DFT results

With rev-vdW-DF2//r2SCAN+rVV10, we obtain for the reaction Al* + F* + HI(g) → AlI* + HF(g) at a top Al atom (originally bonded to 6 F) on α-AlF3(01-12) at its sixfold site (1.92 nm² cell) (remark: not checked against measurements) an energy of reaction for ligand uptake of 0.51 eV.
Calculations on the reaction Sn(SCH3)2* + F* + CH3SH(g) → Sn(SCH3)3* + HF(g) at a top Sn atom (originally bonded to 5 O and 1 F) on fluorinated rutile SnO2(110), with 9.3 F per nm² (1.29 nm² cell) with rev-vdW-DF2//r2SCAN+rVV10 (remark: not checked against measurements; a state may be metastable; sensitive to the slab's thickness) yield an energy of reaction for ligand uptake of -0.51 eV.